Computed values

According to DFT-r2SCAN, ScNb<sub>2</sub>Pd [F-43m] has a density of 7.96 g/cm³, an energy above competing phases of 349 meV/atom, a cohesive energy of 5.35 eV/atom and a states at Fermi level of 0.96 per eV per atom. According to DFT-r2SCAN, Ba<sub>2</sub>SrIrO<sub>6</sub> [C2/m] has a formation energy of -2.3 eV per atom. At the r2SCAN+rVV10 level, GeS<sub>4</sub> [C2] shows a volume of 25 Å³ per atom. According to DFT-r2SCAN, Co<sub>3</sub>Ga<sub>2</sub> [I4/mmm] has a calculated band gap of 0.0 eV. According to r2SCAN+rVV10, Cr<sub>2</sub>InAs<sub>3</sub> [P-6m2] has a volume of 18 Å³ per atom. At the r2SCAN+rVV10 level, Cu<sub>2</sub>ZnSnO<sub>4</sub> [C2/m] shows a net magnetic moment of 0.0 μB per atom. According to DFT-r2SCAN, Zn<sub>2</sub>In<sub>2</sub>NbN<sub>5</sub> [P2<sub>1</sub>] has a calculated least direct gap of 0.98 eV. At the DFT-r2SCAN level, Ba3La2Sb4 [Pnma] shows a net magnetic moment of 0.0 μB per atom. At the DFT-r2SCAN level, Mn<sub>2</sub>GaSi [P-31m] shows a density of 6.19 g/cm³, an energy above competing phases of 91 meV/atom, a cohesive energy of 3.70 eV/atom and a states at Fermi level of 0.39 per eV per atom. According to DFT-r2SCAN, Mg5Sn3Ge2P10 [Pna21] has a net magnetic moment of 0.0 μB per atom. At the r2SCAN+U level, VTc<sub>2</sub>O<sub>6</sub> [P4<sub>2</sub>/mnm] shows a shear modulus of 99 GPa and a Young's modulus of 262 GPa. At the PBEsol+DMFT at 600 K with a fixed double counting level, TcMn2B [Cmcm] (double counting: fixed, bands: pbesol, kelvin: 600) shows a magnetic ions' share of the states at the poorer edge of the gap by DMFT, taken as 0 if there is no gap or a wide band sets it of 0.00 %. At the DFT-r2SCAN level, Zr<sub>5</sub>FeAu<sub>2</sub> [R-3m] shows a density of 9.40 g/cm³, an energy above competing phases of 149 meV/atom, a cohesive energy of 5.23 eV/atom and a states at Fermi level of 0.74 per eV per atom. At the DFT-r2SCAN level, Ba<sub>2</sub>OsC<sub>2</sub> [Pnnm] shows a formation energy of -0.1 eV per atom. According to r2SCAN+rVV10, YBi<sub>2</sub>SbTe<sub>6</sub> [C2/m] has a volume of 35 Å³ per atom. At the DFT-r2SCAN level, ThMn<sub>2</sub>AlGe [I4mm] shows a density of 7.59 g/cm³, an energy above competing phases of 59 meV/atom, a cohesive energy of 4.42 eV/atom and a states at Fermi level of 0.58 per eV per atom. According to DFT-r2SCAN, CuIr<sub>3</sub>O<sub>8</sub> [Immm] has a bulk modulus of 250 GPa. At the DFT-r2SCAN level, AuGeN [R3m] shows a density of 10.79 g/cm³, an energy above competing phases of 92 meV/atom and a cohesive energy of 4.03 eV/atom. At the DFT-r2SCAN level, Zr<sub>6</sub>Si [C2/m] shows a net magnetic moment of 0.0 μB per atom. At the r2SCAN+U+rVV10 level, Ni<sub>3</sub>SnO<sub>5</sub> [C2/c] shows a volume of 11 Å³ per atom. At the r2SCAN+U+rVV10 level, Tl<sub>2</sub>Fe<sub>2</sub>Cl<sub>7</sub> [Imma] shows a volume of 26 Å³ per atom. According to r2SCAN+U, CuFeO3 [P63/mmc] has a shear modulus of 63 GPa and a Young's modulus of 169 GPa. At the DFT-r2SCAN level, the (110) face of RbNiO<sub>2</sub> [I-42d] shows a surface energy of 0.5 J/m². According to r2SCAN+rVV10, the (013) face of CdBr<sub>2</sub>Cl<sub>3</sub> [P-1] (remark: may be polar) has a surface energy of 0.2 J/m². At the r2SCAN+rVV10 level, Al<sub>2</sub>ZrS<sub>5</sub> [P-3m1] shows a volume of 21 Å³ per atom. According to DFT-r2SCAN, Y<sub>3</sub>CoFe<sub>3</sub>O<sub>10</sub> [C2/m] has a bulk modulus of 162 GPa. According to DFT-r2SCAN, Ba<sub>3</sub>Mn<sub>4</sub>Hg<sub>2</sub>As<sub>4</sub> [P-3m1] has a volume of 27 Å³ per atom. According to DFT-r2SCAN, Fe<sub>7</sub>OsPt<sub>8</sub> [I4/mmm] has a shear modulus of 96 GPa and a Young's modulus of 252 GPa. At the DFT-r2SCAN level, AlW3N5 [Pmn21] shows a volume of 10 Å³ per atom. According to r2SCAN+rVV10, CsTlFe2O4 [P1] has a gain of the lowest order found, collinear or not, over the try's own of 19.7 meV per magnetic atom, a gain of a non-collinear order with the crystal held of 14.8 meV per magnetic atom, an angle between the nearest spins that lie on no one line of 153 °, a gain of a non-collinear order over the lowest collinear one of 19.7 meV per magnetic atom, a gain of a non-coplanar order over the lowest flat or collinear one of 0.0 meV per magnetic atom and a lead of the lowest order, collinear or not, over parallel spins of 453 meV per magnetic atom. At the DFT-HSE06 level, AgCu<sub>2</sub>AsS<sub>4</sub> [Pmn2<sub>1</sub>] shows a calculated band gap of 1.3 eV. At the DFT-r2SCAN level, GaHfN [P3m1] shows a formation energy of -1.0 eV per atom.